Ba₃Ga₃Si₂NbO₁₄ in P321, strained +3.6% in shear between [11̄00] and [0001] / DFT (PBEsol) / calculated band gap: 3.51 eV